Simulation summary

Calculations on CuAg2TaSSe3 (space group Cm) with HSE06 hybrid DFT (remark: doubtful: it includes the strain energy of another functional's geometry) yield a ΔE_mix vs. R3m Ag3TaSSe3 and R3m Cu3TaSSe3 of -5.397 meV atom⁻¹.